Computed values

Task: estimate the harmonic transition-state theory on RPBE//rev-vdW-DF2 result for H$_{2}$O(ads) → OH(ads) + H(ads) on Ru(0001) with 1.3 nm⁻² of preadsorbed 2,4-dimethylpentadienyl (1.59 nm² cell, dmpd: 2,4-dimethylpentadienyl) (remark: any barrier to entering the layer is left out).
Answer: log10 of the reaction probability per collision from the gas (300 °C, if the layer doesn't block it) -7.5